Simulation summary

| crystal | case | theory | remark | result |
|---|---|---|---|---|
| CoSi2(111) (bare, Si-Co-Si termination) | N atom (bonded to 2 C and Zr, and to Si of the surface; one of 3 alike) of intact adsorbed Zr(NEtMe)4, coverage 0.91 per nm² | r2SCAN+rVV10 | - | d_min(N–C) 1.48 angstrom; longest N–C bond 1.50 angstrom; r(N-Zr) 2.34 angstrom; d(N–Si_surf) 1.87 angstrom; vertical distance above the highest heavy atom of the adsorbate-free surface 2.0 angstrom |
| hydroxylated anatase TiO2(001) surface (4.7 terminal OH/nm²) | N atom (in C6H18N3Ti; bonded to 2 C and Ti; one of 3 alike) of the adsorbed product of the step O-H* + Ti(NMe2)4 → O-Ti(NMe2)3* + HNMe2, coverage 0.78 per nm² | r2SCAN+rVV10 | the real surface's full reconstruction is left out; the product may have lower forms | d_min(N–C) 1.44 angstrom; longest N–C bond 1.45 angstrom; r(N-Ti) 1.88 angstrom; vertical distance above the highest heavy atom of the adsorbate-free surface 2.5 angstrom |
| hydroxylated (-111) surface of monoclinic HfO2 with 2.3 terminal and 2.3 bridging OH groups per nm² | N atom (bonded to 3 C, and to Hf of the surface) of intact adsorbed NEt3, coverage 0.76 per nm² | r2SCAN+rVV10 | - | d_min(N–C) 1.49 angstrom; longest N–C bond 1.50 angstrom; d(N–Hf_surf) 2.62 angstrom; vertical distance above the highest heavy atom of the adsorbate-free surface 1.1 angstrom |
| Mo(110)-(2×1) with 0.5 ML of O in threefold hollow sites | N atom (in C6H18HfN3; bonded to 2 C and Hf, and to Mo of the surface) of reacted Hf(NMe2)4 (split into C6H18HfN3 (on Mo and O) and C2H6N (on Mo)), coverage 0.89 per nm² | r2SCAN+rVV10 | other products may be lower | d_min(N–C) 1.47 angstrom; longest N–C bond 1.48 angstrom; r(N-Hf) 2.17 angstrom; d(N–Mo_surf) 2.41 angstrom; vertical distance above the highest heavy atom of the adsorbate-free surface 1.4 angstrom |